When a (010)-oriented surface of Ag$_{2}$SiTe$_{3}$ (Imm2, no. 44) (film thickness 19.4 Å) is calculated with SCAN, the work function is 4.82 eV.
When a (0001)-oriented surface of VSn$_{2}$ (P6$_{2}$22, no. 180) (film thickness 9.7 Å) is calculated with DFT (PBEsol) (remark: doubtful), the work function is 4.20 eV.
We ran AM05 on a (110) thin film of WNi$_{2}$ (approx. thickness: 11 Å, orientation: {111} (parent cubic basis)) and found that its work function is 4.83 eV.
We ran HSE06 hybrid DFT on a (10$\bar{1}$1) thin film of Co$_{2}$PtNi$_{2}$ (thickness ≈ 9 Å, indices referred to the ordered cell, Mn substituted for the outermost Co) and found that its work function is 4.26 eV.
When the (001) surface of Rh8Ni (I4/mmm) (3.8 Å film) is calculated with HSE06 hybrid DFT, the work function is 5.13 eV.
When a (010)-oriented surface of MnTiVS$_{4}$ (Cm, no. 8) (film thickness 8.1 Å) is calculated with DFT (PBEsol) (remark: doubtful), the work function is 5.00 eV.
We ran r2SCAN+SOC on a (001)-oriented surface of Sc$_{3}$Au$_{2}$Ga$_{4}$ (C2/m, no. 12) (film thickness 7.3 Å) and found that its work function is 4.21 eV.
We ran r2SCAN meta-GGA on a (11$\bar{2}$0)-oriented surface of Mg$_{4}$IrPtAl$_{2}$ (P$\bar{6}$m2, no. 187) (film thickness 4.3 Å) and found that its work function is 3.73 eV.
We ran DFT (PBEsol) on a (101)-oriented surface of Zr$_{5}$NiZn$_{4}$ (P4/mmm, no. 123) (film thickness 9.6 Å) and found that its work function is 4.09 eV.
When a (11$\bar{2}$0)-oriented surface of Co$_{2}$AgCu (R3m, no. 160) (film thickness 7.8 Å) is calculated with TM, the work function is 4.33 eV.
We ran DFT-LDA on a (100) thin film of WRh$_{2}$Co (thickness ≈ 8 Å, indexed as {0001} in the underlying hexagonal cell, Mo substituted for the outermost Co) (remark: doubtful) and found that its work function is 5.23 eV.
When the (100) surface of HfTi4MoN6 (C2/m) (13.6 Å film) is calculated with r2SCAN+D3(BJ)-ATM, the work function is 3.41 eV.
We ran HISS on a (010) thin film of Fe$_{2}$Zr$_{3}$Si$_{4}$ (thickness ≈ 8 Å, indices referred to the ordered cell, Mn substituted for the outermost Fe) (remark: doubtful) and found that its work function is 4.24 eV.
When a (10$\bar{1}$0) thin film of La$_{6}$AlSb$_{2}$ (thickness ≈ 7 Å, indices referred to the ordered cell, Lu substituted for the outermost La) is calculated with BLYP, the work function is 2.29 eV.
When the (100) surface of YAu2Ga2 (P4/nmm) (4.3 Å film) is calculated with DFT (PBEsol) (remark: doubtful: the cells may differ in a second way, such as a distortion that only some of them made, so their differences needn't come from the stated change), the work function is 4.16 eV.
We ran DFT (PBEsol) on a (100)-oriented surface of Sr$_{6}$MgAg (I4/mmm, no. 139) (film thickness 5.7 Å) and found that its work function is 2.58 eV.